{"formula": "the reaction CHCC(O)CCHCHC* → CCHCHCC(C)O* + CH* on Ir(111)", "xc": "rev-vdW-DF2", "breaking C–C bond length in the transition state [angstrom]": 1.92, "magnitude of the imaginary frequency at the transition state in the rigid-slab approximation [1/cm]": 571, "q_ads(TS), net Bader charge [e]": -1.01, "zero-point energy correction to the forward activation energy [eV]": -0.09}
{"formula": "CCHCCO* → CCHC* + CO* on Ru(10-11)", "xc": "rev-vdW-DF2", "breaking C–C bond length in the transition state [angstrom]": 1.78, "magnitude of the imaginary frequency at the transition state in the rigid-slab approximation [1/cm]": 374, "q_ads(TS), net Bader charge [e]": -1.12, "zero-point energy correction to the forward activation energy [eV]": -0.05}
{"formula": "splitting of C2H4* into 2 CH2* on the PtSi(011) slab terminated by Si atoms (axes ordered b < a < c)", "xc": "rev-vdW-DF2", "breaking C–C bond length in the transition state [angstrom]": 2.93, "magnitude of the imaginary frequency at the transition state in the rigid-slab approximation [1/cm]": 282, "q_ads(TS), net Bader charge [e]": -1.50, "zero-point energy correction to the forward activation energy [eV]": -0.18}
{"formula": "CHCCCHCHC* → CCHCHC* + CHC* on Rh(211)", "xc": "rev-vdW-DF2", "breaking C–C bond length in the transition state [angstrom]": 1.89, "magnitude of the imaginary frequency at the transition state in the rigid-slab approximation [1/cm]": 208, "q_ads(TS), net Bader charge [e]": -0.97, "zero-point energy correction to the forward activation energy [eV]": -0.08}
{"formula": "CH2C(ads) → CH2(ads) + C(ads) on Si-terminated NiSi2(111)", "xc": "rev-vdW-DF2", "remark": "the surface itself rearranges; a much lower path may exist", "breaking C–C bond length in the transition state [angstrom]": 2.22, "magnitude of the imaginary frequency at the transition state in the rigid-slab approximation [1/cm]": 337, "q_ads(TS), net Bader charge [e]": -2.19, "zero-point energy correction to the forward activation energy [eV]": -0.08}
{"formula": "ring scission of cyclo[CCCHCHCH]* giving the open chain CHCHCHCC* on Al-terminated RuAl(100)", "xc": "rev-vdW-DF2", "breaking C–C bond length in the transition state [angstrom]": 2.35, "magnitude of the imaginary frequency at the transition state in the rigid-slab approximation [1/cm]": 320, "q_ads(TS), net Bader charge [e]": -2.52, "zero-point energy correction to the forward activation energy [eV]": -0.09}
{"formula": "CH3C(CH)CH* → CH3CCH* + CH* on Mo(321)", "xc": "rev-vdW-DF2", "breaking C–C bond length in the transition state [angstrom]": 1.94, "magnitude of the imaginary frequency at the transition state in the rigid-slab approximation [1/cm]": 343, "q_ads(TS), net Bader charge [e]": -1.73, "zero-point energy correction to the forward activation energy [eV]": -0.11}
{"formula": "the reaction CHCHCHCHC* → CHCHCHC* + CH* on Si-terminated C54-TiSi2(111)", "xc": "rev-vdW-DF2", "remark": "the surface itself rearranges", "breaking C–C bond length in the transition state [angstrom]": 2.10, "magnitude of the imaginary frequency at the transition state in the rigid-slab approximation [1/cm]": 351, "q_ads(TS), net Bader charge [e]": -3.52, "zero-point energy correction to the forward activation energy [eV]": -0.13}
{"formula": "CCCCC* → CCCC* + C* on Co/Si-terminated CoSi(100)", "xc": "rev-vdW-DF2", "remark": "the saddle has no imaginary mode on a rigid slab; the barrier may be too low, as DFT didn't follow the whole path", "breaking C–C bond length in the transition state [angstrom]": 2.45, "q_ads(TS), net Bader charge [e]": -4.07, "zero-point energy correction to the forward activation energy [eV]": -0.06}
{"formula": "CCC* dissociation to C2* + C* on MnP-type RhSi(011) (Si termination, b < a < c setting)", "xc": "rev-vdW-DF2", "breaking C–C bond length in the transition state [angstrom]": 2.33, "magnitude of the imaginary frequency at the transition state in the rigid-slab approximation [1/cm]": 225, "q_ads(TS), net Bader charge [e]": -1.98, "zero-point energy correction to the forward activation energy [eV]": -0.07}
{"formula": "the reaction CHCHCCHCH* → CHCHC* + C2H2* on Al-terminated θ-CuAl2(001)", "xc": "rev-vdW-DF2", "remark": "a much lower path may exist", "breaking C–C bond length in the transition state [angstrom]": 2.04, "magnitude of the imaginary frequency at the transition state in the rigid-slab approximation [1/cm]": 337, "q_ads(TS), net Bader charge [e]": -4.50, "zero-point energy correction to the forward activation energy [eV]": -0.12}
{"formula": "CHC(ads) → CH(ads) + C(ads) on Si-terminated TaSi2(10-12)", "xc": "rev-vdW-DF2", "breaking C–C bond length in the transition state [angstrom]": 1.98, "magnitude of the imaginary frequency at the transition state in the rigid-slab approximation [1/cm]": 360, "q_ads(TS), net Bader charge [e]": -2.76, "zero-point energy correction to the forward activation energy [eV]": -0.09}
{"formula": "the reaction C2H2* → 2 CH* on Hf/N-terminated HfN(100)", "xc": "rev-vdW-DF2", "remark": "the program warned about an electronic state", "breaking C–C bond length in the transition state [angstrom]": 2.35, "magnitude of the imaginary frequency at the transition state in the rigid-slab approximation [1/cm]": 340, "q_ads(TS), net Bader charge [e]": -1.20, "zero-point energy correction to the forward activation energy [eV]": -0.07}
{"formula": "CH3CH(CH2)NCHCNCCH2(ads) → CH3CH(CH2)NCHCNC(ads) + CH2(ads) on δ-Ni2Si(100) with Ni termination, axes b < a < c", "xc": "rev-vdW-DF2", "breaking C–C bond length in the transition state [angstrom]": 2.10, "magnitude of the imaginary frequency at the transition state in the rigid-slab approximation [1/cm]": 259, "q_ads(TS), net Bader charge [e]": -1.98, "zero-point energy correction to the forward activation energy [eV]": -0.08}
{"formula": "CHC* → CH* + C* on Al/Co-terminated CoAl(110)", "xc": "rev-vdW-DF2", "breaking C–C bond length in the transition state [angstrom]": 2.00, "magnitude of the imaginary frequency at the transition state in the rigid-slab approximation [1/cm]": 282, "q_ads(TS), net Bader charge [e]": -2.47, "zero-point energy correction to the forward activation energy [eV]": -0.05}
{"formula": "reaction C2* → 2 C* on Si-terminated HfSi(210) (axes b < c < a)", "xc": "rev-vdW-DF2", "remark": "the saddle has no imaginary mode on a rigid slab; the surface itself rearranges", "breaking C–C bond length in the transition state [angstrom]": 2.42, "q_ads(TS), net Bader charge [e]": -3.45, "zero-point energy correction to the forward activation energy [eV]": -0.09}
{"formula": "the reaction CCHCCHCO* → CHCCHC* + CO* on Ni(111)", "xc": "rev-vdW-DF2", "breaking C–C bond length in the transition state [angstrom]": 1.71, "magnitude of the imaginary frequency at the transition state in the rigid-slab approximation [1/cm]": 324, "q_ads(TS), net Bader charge [e]": -1.16, "zero-point energy correction to the forward activation energy [eV]": -0.09}
{"formula": "the reaction CH3C* → CH3* + C* on W(110)", "xc": "rev-vdW-DF2", "breaking C–C bond length in the transition state [angstrom]": 2.13, "magnitude of the imaginary frequency at the transition state in the rigid-slab approximation [1/cm]": 510, "q_ads(TS), net Bader charge [e]": -1.34, "zero-point energy correction to the forward activation energy [eV]": -0.09}
{"formula": "bond scission in CH3CH* to give CH3* and CH* on NiSi(010) with a mixed Ni–Si termination (axis convention b < a < c)", "xc": "rev-vdW-DF2", "remark": "the surface itself rearranges", "breaking C–C bond length in the transition state [angstrom]": 2.14, "magnitude of the imaginary frequency at the transition state in the rigid-slab approximation [1/cm]": 308, "q_ads(TS), net Bader charge [e]": -1.03, "zero-point energy correction to the forward activation energy [eV]": -0.09}
{"formula": "the reaction CCCC* → CCC* + C* on Si-terminated NbSi2(10-12)", "xc": "rev-vdW-DF2", "remark": "the surface itself rearranges", "breaking C–C bond length in the transition state [angstrom]": 1.92, "magnitude of the imaginary frequency at the transition state in the rigid-slab approximation [1/cm]": 413, "q_ads(TS), net Bader charge [e]": -4.76, "zero-point energy correction to the forward activation energy [eV]": -0.07}
{"formula": "decomposition of surface-bound CH3C(C)CCH2 to CH3CC* and CH2C* on Ru/Si-terminated CsCl-type RuSi (110)", "xc": "rev-vdW-DF2", "breaking C–C bond length in the transition state [angstrom]": 2.05, "magnitude of the imaginary frequency at the transition state in the rigid-slab approximation [1/cm]": 405, "q_ads(TS), net Bader charge [e]": -1.90, "zero-point energy correction to the forward activation energy [eV]": -0.08}
{"formula": "the reaction CHCHC* → CHC* + CH* on N/Ti-terminated TiN(100)", "xc": "rev-vdW-DF2", "breaking C–C bond length in the transition state [angstrom]": 1.94, "magnitude of the imaginary frequency at the transition state in the rigid-slab approximation [1/cm]": 255, "q_ads(TS), net Bader charge [e]": -0.86, "zero-point energy correction to the forward activation energy [eV]": -0.06}
{"formula": "CH2C(C)CH2* → CH2CC* + CH2* on TaN(10-11) (ε phase, N-term.)", "xc": "rev-vdW-DF2", "breaking C–C bond length in the transition state [angstrom]": 2.35, "magnitude of the imaginary frequency at the transition state in the rigid-slab approximation [1/cm]": 242, "q_ads(TS), net Bader charge [e]": -1.74, "zero-point energy correction to the forward activation energy [eV]": -0.11}
{"formula": "splitting of CCCCC* into CCC* + C2* on the mixed aluminum/nickel-terminated NiAl(110) surface", "xc": "rev-vdW-DF2", "breaking C–C bond length in the transition state [angstrom]": 2.00, "magnitude of the imaginary frequency at the transition state in the rigid-slab approximation [1/cm]": 457, "q_ads(TS), net Bader charge [e]": -3.60, "zero-point energy correction to the forward activation energy [eV]": -0.02}
{"formula": "fragmentation of adsorbed CH2CHCH into C2H2 and CH2 adspecies on Si-terminated CoSi2(111)", "xc": "rev-vdW-DF2", "breaking C–C bond length in the transition state [angstrom]": 2.20, "magnitude of the imaginary frequency at the transition state in the rigid-slab approximation [1/cm]": 238, "q_ads(TS), net Bader charge [e]": -1.83, "zero-point energy correction to the forward activation energy [eV]": -0.10}
{"formula": "CH3C(O)CHC(O)O* → CH3C(CH)O* + CO2* on Cu(111)", "xc": "rev-vdW-DF2", "breaking C–C bond length in the transition state [angstrom]": 2.09, "magnitude of the imaginary frequency at the transition state in the rigid-slab approximation [1/cm]": 275, "q_ads(TS), net Bader charge [e]": -1.05, "zero-point energy correction to the forward activation energy [eV]": -0.07}
{"formula": "the reaction CH3CH* → CH3* + CH* on Al/Rh-terminated RhAl(110)", "xc": "rev-vdW-DF2", "breaking C–C bond length in the transition state [angstrom]": 2.25, "magnitude of the imaginary frequency at the transition state in the rigid-slab approximation [1/cm]": 327, "q_ads(TS), net Bader charge [e]": -0.95, "zero-point energy correction to the forward activation energy [eV]": -0.08}